Computed values

| crystal | symmetry | case | functional | remark | substitution energy E_sub [eV] |
|---|---|---|---|---|---|
| Nb3MnSe6 | P6322 | Sb substituting for Nb (site 2 of 2), 1 in 12 | PET-OMat-S (machine-learned potential) | - | 3.7 |
| AcAlS3 | C2/m, #12 | Cl_S defect (next to 2 Al), substitution level 1/18 | PET-OMat-S (machine-learned potential) | - | -0.2 |
| HgS | P42/mnm, #136 | Au_Hg defect, substitution level 1/16 | GGA-PBEsol | - | 1.2 |
| SrCa2Cu9 | C2/m, #12 | Ag_Cu defect (site 2 of 3), substitution level 1/27 | HSE | - | 0.0 |
| PtN2 | Pa-3 | Cr substituting for Pt, 1 in 8 | PET-OMat-S (machine-learned potential) | - | -1.1 |
| Lu3Pd4 | R-3, #148 | Cu_Pd defect (site 2 of 3), substitution level 1/16 | BEEF-vdW | - | 1.3 |
| ilmenite-type ZnSnO3 | R-3 | C substituting for Zn, 1 in 8 | GGA-PBEsol | - | 4.5 |
| Co2HfSi2 | I4/mmm | Sb substituting for Co, 1 in 10 | r²SCAN | - | 4.6 |
| β-BiTaO4 | - | Li_Bi defect (site 2 of 2), substitution level 1/4 | GGA-PBEsol | - | 1.7 |
| pyrochlore La2Sn2O7 | - | Ge_O defect (next to 2 Sn), substitution level 1/28 | GGA-PBEsol | - | 8.4 |
| K2NiF4-type Ca2SiO4 | - | Sn_Si defect, substitution level 1/9 | GGA-PBEsol | - | 5.0 |
| Co2B | I4/mcm, #140 | Sb_Co defect, substitution level 1/16 | r²SCAN+rVV10 | - | 3.0 |
| YCuW2O8 | P2/c | Pb substituting for Cu, 1 in 4 | HSE | doubtful: it includes the strain energy of another functional's geometry | 0.9 |
| SrCa2Cu2 | P4/mbm, #127 | K_Sr defect, substitution level 1/6 | r²SCAN+D4 | - | 0.9 |
| Y2VPO8 | I-4m2 | N substituting for O (next to 1 P), 1 in 24 | HSE | - | 5.3 |
| La6GeTe5 | C2/m | Cl substituting for Te (site 3 of 3), 1 in 15 | vdW-DF | doubtful: it includes the strain energy of another functional's geometry | -0.4 |
| post-perovskite MgSiO3 | - | Hf_Mg defect, substitution level 1/12 | GGA-PBEsol | doubtful: two programs disagree under PBEsol | 3.7 |
| IrPt3 | Pm-3m | Rh substituting for Ir, 1 in 8 | r²SCAN+rVV10 | - | -0.4 |
| rock-salt ZnO | - | Nb_Zn defect, substitution level 1/16 | GGA-PBEsol | - | 1.0 |
| beta-TaNO | P21/c | Co substituting for Ta, 1 in 8 | r²SCAN+rVV10 | doubtful: it includes the strain energy of another functional's geometry | 8.3 |
| TlNbOF4 | C2, #5 | Ge_Nb defect, substitution level 1/4 | SOGGA | doubtful: it includes the strain energy of another functional's geometry | 6.2 |
| Ti2GaC MAX phase | P63/mmc | Sc substituting for Ti, 1 in 16 | r²SCAN+SOC | - | 0.5 |
| A15 Nb3Ge | Pm-3n, #223 | Au_Nb defect, substitution level 1/24 | HSE | - | -0.1 |
| In4Ga3AlSe8 | P-42m, #111 | Cd_In defect, substitution level 1/8 | r²SCAN | - | 0.6 |